Calculated properties

amorphous InGaZnO4, O atom (bonded to 1 In, 1 Ga and 1 Zn; 3.04 Å from the defect) at interstitial H (charge -1; as H on metal; nearest metals Zn at 1.7 Å, In at 1.9 Å, Zn at 2.6 Å, Zn at 3.4 Å and Ga at 3.4 Å) by DFT-r2SCAN (remark: such values missed their lab check; a learned potential made the glass; usually not the lowest form at this charge) → ¹⁷O quadrupolar coupling constant C_Q 3.60 MHz, electric-field-gradient (EFG) asymmetry η 0.76
substitutional Cl at the Ni site 1.4 Å below the Al-terminated NiAl(100) surface by RPBE on rescaled rev-vdW-DF2 geometries (remark: the same calculation in rev-vdW-DF2 missed its lab check on pure metals; the clean slab may be magnetic; metastable, as the impurity lies over 1 eV lower away from the site) → E_sub (Cl from HCl(g) − ½ H2(g), Ni to FM bulk Ni) 4.14 eV
SiCl3F* dissociation into SiCl3* and F* on the Si-terminated C49-TiSi2(021) surface (a < c < b) by r²SCAN+rVV10//rev-vdW-DF2 (remark: not checked against measurements) → energy change of the surface reaction, each species adsorbed on its own -0.64 eV
magnesia, boron at the magnesium position by DFT-HSE06 → dNN(B–O) at q = +1 1.41 Å, magnitude of the B displacement from its lattice site for defect charge +1 0.91 Å, dNN(B–O) at q = 0 1.54 Å, magnitude of the B displacement from its lattice site for defect charge 0 0.69 Å, dNN(B–O) at q = -1 1.36 Å, magnitude of the B displacement from its lattice site for defect charge -1 0.64 Å